interstitial O in amorphous In-Zn oxide (In:Zn = 2:1) (charge -1, with O bonded to Zn at 1.91 Å, Zn at 1.99 Å, In at 2.14 Å) was studied in r2SCAN (remark: a learned potential made the glass), where its q_Bader of that O equals -1.09 e.